First-principles data

r2SCAN+rVV10 run on amorphous GeO2, reaction Ge-O + NH3 → Ge-NH2 + H-O of one molecule with one Ge-O bond, at one 1.76 Å bond picked as typical, with the attacked Ge bonded to O at 1.76, O at 1.76, O at 1.76 and O at 1.77 Å, and the leaving O to 2 Ge at an angle of 126° to the bond (remark: a learned potential made the glass; other bonds change too; includes a lasting rearrangement of the glass) finished: ZPVE contribution to the reactant-complex energy (w.r.t. the infinitely separated molecule and glass) = 0.15 eV, ZPE correction to ΔE_rxn (relative to the separated gas molecule and glass) = 0.11 eV
r2SCAN+rVV10 run on amorphous Si₅₂N₅₆H₁₆ (a model of Si-rich SiN:H at 13 at.% H concentration), reaction Si-Si + HCl → Si-Cl + H-Si of one molecule with one Si-Si bond, one typical bond, r = 2.44 Å, attacked Si with CN_N = 3 and CN_Si = 1, leaving Si with CN_N = 3 and CN_Si = 1, leaving-atom angles to the bond 90°/114°/119° (remark: the glass is a bond-switching model) finished: ZPVE contribution to the reactant-complex energy (w.r.t. the infinitely separated molecule and glass) = 0.11 eV, ZPE correction to the TS energy (relative to the gas-phase molecule and the empty glass) = 0.07 eV, ZPE correction to ΔE_rxn (relative to the separated gas molecule and glass) = 0.14 eV
r2SCAN+rVV10 run on a-InGaZnO₄, reaction Ga-O + H2O → Ga-OH + H-O of one molecule with one Ga-O bond, single typical site, bond length 1.84 Å, target Ga coordination: 4 O, leaving O coordination: 2 Ga and 1 Zn, angles to the bond at O: 118°, 122° (remark: a learned potential made the glass; other bonds change too; includes a lasting rearrangement of the glass) finished: ZPVE contribution to the reactant-complex energy (w.r.t. the infinitely separated molecule and glass) = 0.12 eV
r2SCAN+rVV10 run on hydrogenated amorphous silicon, with 10% H (modelled as H12Si108), reaction Si-H + NH3 → Si-NH2 + H2 of one molecule with one Si-H bond, at one 1.5 Å bond picked for a low transition state, with the attacked Si bonded to H at 1.50, Si at 2.32, Si at 2.36 and Si at 2.37 Å, and the leaving H to 1 Si (remark: a learned potential made the glass; some cells of the glass have a lower form) finished: ZPVE contribution to the reactant-complex energy (w.r.t. the infinitely separated molecule and glass) = 0.07 eV, ΔE_ZPE for the reaction of the free gas with the empty glass, with the by-product removed to the gas phase = -0.17 eV
r2SCAN+rVV10 run on amorphous Hf2Si2O5N2, reaction Si-O + HCl → Si-Cl + H-O of one molecule with one Si-O bond, at one 1.6 Å bond picked for a low transition state and for a low product, with the attacked Si bonded to 3 O and 1 N, and the leaving O to 1 Si and 1 Hf at an angle of 137° to the bond (remark: a learned potential made the glass) finished: ZPVE contribution to the reactant-complex energy (w.r.t. the infinitely separated molecule and glass) = 0.07 eV
r2SCAN+rVV10 run on a-GeSe₂, reaction Se-Se + H2 → Se-H + H-Se of one molecule with one Se-Se bond, at one 2.31 Å bond picked for a low transition state and for a low product, with the attacked Se bonded to 1 Se and 1 Ge, and the leaving Se to 1 Se and 1 Ge at an angle of 100° to the bond (remark: a learned potential made the glass) finished: ZPVE contribution to the reactant-complex energy (w.r.t. the infinitely separated molecule and glass) = 0.04 eV, ZPE correction to ΔE_rxn (relative to the separated gas molecule and glass) = 0.12 eV
r2SCAN+rVV10 run on amorphous ZnSnO3, reaction Zn-O + H2 → Zn-H + H-O of one molecule with one Zn-O bond, at one 2.06 Å bond picked as typical, with the attacked Zn bonded to 5 O, and the leaving O to 2 Sn and 2 Zn at angles of 104°, 109° and 110° to the bond (remark: a learned potential made the glass) finished: ZPVE contribution to the reactant-complex energy (w.r.t. the infinitely separated molecule and glass) = 0.17 eV